* Ni2RhTiO6 (space group R3): r²SCAN+U density 5.99 g/cm³, energy above competing phases 61 meV/atom, states at Fermi level 0.35 per eV per atom
* Ba3PBr3 (space group P2_1/m): r2SCAN bulk modulus 22 GPa
* ordered Mg1.5Zn1.5Mn (space group Pn-3m): r2SCAN net moment 0.96 μB per atom
* RbBiF6 (space group R-3): r2SCAN energy to give off F2 2.75 eV per molecule, mass that the first step gives off as F2 9.3 %